Computed values

When a Pd atom occupying an In lattice site (Pd<sub>In</sub>) (4-fold site) in tetragonal indium monotelluride [I4/mcm] (1 in every 16 substituted) is calculated with vdW-DF3-opt1, the calculated energy gap between occupied and unoccupied states is 0.000 eV.
We ran HSE06 on a neutral vacancy on the Si sublattice (V<sub>Si</sub>) (site 6 of 7) in GeSi<sub>7</sub> [Pmn2<sub>1</sub>] (supercell size: 32 atoms) and found that its calculated energy gap between occupied and unoccupied states is 0.000 eV.
When a neutral Bi-on-Na antisite (site 2 of 2) in Na4Ag2SbBi [Amm2] (32-atom cell) is calculated with LDA, the calculated energy gap between occupied and unoccupied states is 0.188 eV.
When a neutral Sb vacancy (site 6 of 7) in InAl6Sb7 [R3m] (42-atom cell) is calculated with HSE06, the calculated energy gap between occupied and unoccupied states is 0.000 eV.
We ran HSE06+D3(BJ) on N substituting for S (site 6 of 8) in Hf5S8Se2 [P3m1] (1 in 24) and found that its calculated energy gap between occupied and unoccupied states is 0.000 eV.
When a neutral Sr antisite on the Cu site (Sr<sub>Cu</sub>) (site 2 of 2) in SrCu<sub>3</sub>O<sub>4</sub> [Cmmm] (supercell size: 32 atoms) is calculated with PBEsol, the calculated energy gap between occupied and unoccupied states is 0.000 eV.
We ran LDA on a Bi atom occupying a Te lattice site (Bi<sub>Te</sub>) (next to 4 Ge and 2 Sn) in Sn<sub>3</sub>Ge<sub>3</sub>Se<sub>4</sub>Te<sub>2</sub> [Cm] (1 in every 6 substituted) and found that its calculated energy gap between occupied and unoccupied states is 0.000 eV.
When a Se atom occupying a Te lattice site (Se<sub>Te</sub>) in ZnSb<sub>2</sub>Te [R3m] (1 in every 7 substituted) is calculated with BEEF-vdW, the calculated energy gap between occupied and unoccupied states is 0.168 eV.
We ran LDA on a neutral vacancy on the Ag sublattice (V<sub>Ag</sub>) (site 1 of 2) in AgS<sub>2</sub> [P2/c] (supercell size: 24 atoms) and found that its calculated energy gap between occupied and unoccupied states is 0.000 eV.
When an Au atom occupying a Pd lattice site (Au<sub>Pd</sub>) in ZrPdAs [P6<sub>3</sub>/mmc] (1 in every 12 substituted) is calculated with r²SCAN+rVV10, the calculated energy gap between occupied and unoccupied states is 0.000 eV.
We ran PBEsol on a neutral Mn vacancy (site 2 of 2) in Cs2Mn3Te4 [Ibam] (36-atom cell) (remark: not the ground state; doubtful: it relaxed to a cell whose proportions differ from the given one's by over 8%) and found that its calculated energy gap between occupied and unoccupied states is 0.000 eV.
We ran r²SCAN+D3(BJ) on Sc substituting for Zr in ZrTe5 [Cmcm] (1 in 6) and found that its calculated energy gap between occupied and unoccupied states is 0.000 eV.